Computed values

1. LuRh3B2 in P6/mmm: r²SCAN+rVV10 spin polarization of the current (negative for minority spin) 0.0 %, √⟨v_F²⟩ 5.86 10⁵ m/s, lowest plasma frequency ω_p along any direction 2.86 eV, resistivity–MFP product 12.6 10⁻¹⁶ Ω m², best-axis resistivity scaling figure of merit ρ_0 × λ 5.8 10⁻¹⁶ Ω m², resistivity × electron MFP, worst axis 30.5 10⁻¹⁶ Ω m²
2. ZrIrGe in Pnma: DFT (r2SCAN) spin polarization of the current (negative for minority spin) 0.0 %, lowest plasma frequency ω_p along any direction 2.58 eV, max. eigenvalue of the ω_p tensor 3.43 eV, resistivity–MFP product 18.5 10⁻¹⁶ Ω m², best-axis resistivity scaling figure of merit ρ_0 × λ 14.9 10⁻¹⁶ Ω m², resistivity × electron MFP, worst axis 24.1 10⁻¹⁶ Ω m²
3. K4Au7Ge2 in R-3m: DFT (r2SCAN) spin polarization of the current (negative for minority spin) 0.0 %, lowest plasma frequency ω_p along any direction 2.20 eV, max. eigenvalue of the ω_p tensor 3.20 eV, resistivity–MFP product 42.7 10⁻¹⁶ Ω m², best-axis resistivity scaling figure of merit ρ_0 × λ 29.7 10⁻¹⁶ Ω m², resistivity × electron MFP, worst axis 54.7 10⁻¹⁶ Ω m²
4. Ta2FeH2 in I4/mmm: DFT (r2SCAN) spin polarization of the current (negative for minority spin) 0.0 %, lowest plasma frequency ω_p along any direction 3.19 eV, max. eigenvalue of the ω_p tensor 3.74 eV, resistivity–MFP product 15.2 10⁻¹⁶ Ω m², best-axis resistivity scaling figure of merit ρ_0 × λ 14.1 10⁻¹⁶ Ω m², resistivity × electron MFP, worst axis 18.2 10⁻¹⁶ Ω m²
5. Mo2CoB4 in Immm: DFT (r2SCAN) spin polarization of the current (negative for minority spin) 0.0 %, lowest plasma frequency ω_p along any direction 2.36 eV, max. eigenvalue of the ω_p tensor 3.49 eV, mean ρλ 19.5 10⁻¹⁶ Ω m², best-axis resistivity scaling figure of merit ρ_0 × λ 15.6 10⁻¹⁶ Ω m², resistivity × electron MFP, worst axis 27.5 10⁻¹⁶ Ω m²
6. ScMgH4 in R-3m: DFT (r2SCAN) spin polarization of the current (negative for minority spin) 0.0 %
7. LuSi in Cmcm: DFT (r2SCAN) spin polarization of the current (negative for minority spin) 0.0 %
8. SnW3O9 in P6/mmm: DFT (r2SCAN) spin polarization of the current (negative for minority spin) 0.0 %, lowest plasma frequency ω_p along any direction 2.88 eV, max. eigenvalue of the ω_p tensor 6.42 eV, resistivity–MFP product 21.9 10⁻¹⁶ Ω m², best-axis resistivity scaling figure of merit ρ_0 × λ 10.7 10⁻¹⁶ Ω m², resistivity × electron MFP, worst axis 46.3 10⁻¹⁶ Ω m²
9. Ti6C3O4 in C2/m: r²SCAN+rVV10 spin polarization of the current (negative for minority spin) 0.0 %, √⟨v_F²⟩ 4.20 10⁵ m/s, lowest plasma frequency ω_p along any direction 1.20 eV, resistivity–MFP product 14.8 10⁻¹⁶ Ω m², best-axis resistivity scaling figure of merit ρ_0 × λ 9.2 10⁻¹⁶ Ω m², resistivity × electron MFP, worst axis 108.5 10⁻¹⁶ Ω m²
10. Ti3In4 in P4/mbm: DFT-PBEsol spin polarization of the current (negative for minority spin) 0.0 %
11. Ca3PbN in Pnma: r²SCAN+rVV10 spin polarization of the current (negative for minority spin) 0.0 %, √⟨v_F²⟩ 9.00 10⁵ m/s, lowest plasma frequency ω_p along any direction 0.28 eV, resistivity–MFP product 60.1 10⁻¹⁶ Ω m², best-axis resistivity scaling figure of merit ρ_0 × λ 20.8 10⁻¹⁶ Ω m², maximum plasma frequency 5.23 eV
12. YPtGe2 in Immm: DFT (r2SCAN) spin polarization of the current (negative for minority spin) 0.0 %, lowest plasma frequency ω_p along any direction 2.42 eV, max. eigenvalue of the ω_p tensor 4.15 eV, resistivity–MFP product 25.7 10⁻¹⁶ Ω m², best-axis resistivity scaling figure of merit ρ_0 × λ 18.5 10⁻¹⁶ Ω m², resistivity × electron MFP, worst axis 44.5 10⁻¹⁶ Ω m²
13. TiNiSi-type LaPtSn in Pnma: DFT (r2SCAN) spin polarization of the current (negative for minority spin) 0.0 %, lowest plasma frequency ω_p along any direction 2.45 eV, max. eigenvalue of the ω_p tensor 3.69 eV, resistivity–MFP product 20.8 10⁻¹⁶ Ω m², best-axis resistivity scaling figure of merit ρ_0 × λ 13.2 10⁻¹⁶ Ω m², resistivity × electron MFP, worst axis 29.4 10⁻¹⁶ Ω m²
14. RuGaAl in P4/mmm: r²SCAN+rVV10 spin polarization of the current (negative for minority spin) 0.0 %
15. MoCoP in Pnma: DFT (r2SCAN) spin polarization of the current (negative for minority spin) 28 %, lowest plasma frequency ω_p along any direction 1.54 eV, max. eigenvalue of the ω_p tensor 2.71 eV, resistivity–MFP product 26.2 10⁻¹⁶ Ω m², best-axis resistivity scaling figure of merit ρ_0 × λ 17.7 10⁻¹⁶ Ω m², resistivity × electron MFP, worst axis 50.6 10⁻¹⁶ Ω m²
16. TiB (titanium monoboride) in Cmcm: DFT (r2SCAN) spin polarization of the current (negative for minority spin) 0.0 %
17. BaThIr2N2 in P-4m2: DFT (r2SCAN) spin polarization of the current (negative for minority spin) 0.0 %
18. Zr3Ga in I-4: DFT-PBE spin polarization of the current (negative for minority spin) 0.0 %
19. Y5AlGe2 in Ama2: DFT (r2SCAN) spin polarization of the current (negative for minority spin) 0.0 %, lowest plasma frequency ω_p along any direction 0.92 eV, max. eigenvalue of the ω_p tensor 1.08 eV, resistivity–MFP product 76.7 10⁻¹⁶ Ω m², best-axis resistivity scaling figure of merit ρ_0 × λ 74.4 10⁻¹⁶ Ω m², resistivity × electron MFP, worst axis 79.2 10⁻¹⁶ Ω m²
20. MnCoAs2 in P-3m1: DFT (r2SCAN) spin polarization of the current (negative for minority spin) 65 %, lowest plasma frequency ω_p along any direction 4.26 eV, max. eigenvalue of the ω_p tensor 5.09 eV, resistivity–MFP product 14.6 10⁻¹⁶ Ω m², best-axis resistivity scaling figure of merit ρ_0 × λ 13.2 10⁻¹⁶ Ω m², resistivity × electron MFP, worst axis 18.5 10⁻¹⁶ Ω m²
21. L10 TiGa: r²SCAN+rVV10 spin polarization of the current (negative for minority spin) 0.0 %, √⟨v_F²⟩ 5.00 10⁵ m/s, lowest plasma frequency ω_p along any direction 4.48 eV, resistivity–MFP product 9.9 10⁻¹⁶ Ω m², best-axis resistivity scaling figure of merit ρ_0 × λ 8.9 10⁻¹⁶ Ω m², resistivity × electron MFP, worst axis 12.6 10⁻¹⁶ Ω m²
22. Sc4Ni3 in I4/mmm: DFT (r2SCAN) spin polarization of the current (negative for minority spin) 0.0 %, lowest plasma frequency ω_p along any direction 4.90 eV, max. eigenvalue of the ω_p tensor 4.90 eV, resistivity–MFP product 9.8 10⁻¹⁶ Ω m², best-axis resistivity scaling figure of merit ρ_0 × λ 9.3 10⁻¹⁶ Ω m², resistivity × electron MFP, worst axis 10.9 10⁻¹⁶ Ω m²
23. NbFeIr2 in P4/mmm: DFT (r2SCAN) spin polarization of the current (negative for minority spin) 0.0 %, lowest plasma frequency ω_p along any direction 4.39 eV, max. eigenvalue of the ω_p tensor 5.01 eV, resistivity–MFP product 10.3 10⁻¹⁶ Ω m², best-axis resistivity scaling figure of merit ρ_0 × λ 9.6 10⁻¹⁶ Ω m², resistivity × electron MFP, worst axis 12.0 10⁻¹⁶ Ω m²
24. ScIrSi in Pnma: DFT (r2SCAN) spin polarization of the current (negative for minority spin) 0.0 %, lowest plasma frequency ω_p along any direction 1.50 eV, max. eigenvalue of the ω_p tensor 2.10 eV, resistivity–MFP product 41.3 10⁻¹⁶ Ω m², best-axis resistivity scaling figure of merit ρ_0 × λ 35.0 10⁻¹⁶ Ω m², resistivity × electron MFP, worst axis 63.0 10⁻¹⁶ Ω m²
25. Zr5Ga3 in P6_3/mcm: DFT (r2SCAN) spin polarization of the current (negative for minority spin) -2 %, lowest plasma frequency ω_p along any direction 1.81 eV, max. eigenvalue of the ω_p tensor 2.69 eV, resistivity–MFP product 28.6 10⁻¹⁶ Ω m², best-axis resistivity scaling figure of merit ρ_0 × λ 20.1 10⁻¹⁶ Ω m², resistivity × electron MFP, worst axis 36.2 10⁻¹⁶ Ω m²
26. PdTa2Se6 in C2/m: r²SCAN+rVV10 spin polarization of the current (negative for minority spin) 0.0 %, √⟨v_F²⟩ 3.63 10⁵ m/s, lowest plasma frequency ω_p along any direction 0.28 eV, resistivity–MFP product 81.8 10⁻¹⁶ Ω m², best-axis resistivity scaling figure of merit ρ_0 × λ 32.9 10⁻¹⁶ Ω m², maximum plasma frequency 2.56 eV
27. Nb2Pd in P-3m1: DFT (r2SCAN) spin polarization of the current (negative for minority spin) 0.0 %, lowest plasma frequency ω_p along any direction 5.96 eV, max. eigenvalue of the ω_p tensor 7.14 eV, mean ρλ 5.8 10⁻¹⁶ Ω m², best-axis resistivity scaling figure of merit ρ_0 × λ 4.7 10⁻¹⁶ Ω m², resistivity × electron MFP, worst axis 6.7 10⁻¹⁶ Ω m²
28. RbIn3 in P4/nmm: r²SCAN+rVV10 spin polarization of the current (negative for minority spin) 0.0 %, √⟨v_F²⟩ 6.22 10⁵ m/s, lowest plasma frequency ω_p along any direction 1.92 eV, resistivity–MFP product 23.2 10⁻¹⁶ Ω m², best-axis resistivity scaling figure of merit ρ_0 × λ 17.5 10⁻¹⁶ Ω m², resistivity × electron MFP, worst axis 65.5 10⁻¹⁶ Ω m²
29. Y4Ru3Cl2 in I4/mmm: r²SCAN+rVV10 spin polarization of the current (negative for minority spin) 0.0 %, √⟨v_F²⟩ 5.45 10⁵ m/s, resistivity–MFP product 26.4 10⁻¹⁶ Ω m², best-axis resistivity scaling figure of merit ρ_0 × λ 17.8 10⁻¹⁶ Ω m², max. eigenvalue of the ω_p tensor 4.12 eV, difference between the maximum and minimum plasma frequencies 3.62 eV
30. Li3SrGeN2 in P2_1/m: r²SCAN+rVV10 spin polarization of the current (negative for minority spin) 0.0 %, v_F 8.12 10⁵ m/s, lowest plasma frequency ω_p along any direction 0.40 eV, resistivity–MFP product 46.3 10⁻¹⁶ Ω m², best-axis resistivity scaling figure of merit ρ_0 × λ 16.2 10⁻¹⁶ Ω m², max. eigenvalue of the ω_p tensor 4.95 eV
31. TiNi3-type ThPd3 in P6_3/mmc: DFT (r2SCAN) spin polarization of the current (negative for minority spin) 0.0 %, lowest plasma frequency ω_p along any direction 3.07 eV, max. eigenvalue of the ω_p tensor 3.12 eV, resistivity–MFP product 33.1 10⁻¹⁶ Ω m², best-axis resistivity scaling figure of merit ρ_0 × λ 30.3 10⁻¹⁶ Ω m², resistivity × electron MFP, worst axis 34.6 10⁻¹⁶ Ω m²
32. Fe2RuIr in I4/mmm: DFT (r2SCAN) spin polarization of the current (negative for minority spin) 0.0 %, lowest plasma frequency ω_p along any direction 2.18 eV, max. eigenvalue of the ω_p tensor 4.84 eV, resistivity–MFP product 13.7 10⁻¹⁶ Ω m², best-axis resistivity scaling figure of merit ρ_0 × λ 10.5 10⁻¹⁶ Ω m², resistivity × electron MFP, worst axis 35.8 10⁻¹⁶ Ω m²